Computed values

Task: estimate the GGA-PBEsol result for NbSi$_2$C$_3$ (P3m1).
Answer: electronic DOS in a window of about ±0.4 eV centered on the Fermi energy 0.303 states/eV per atom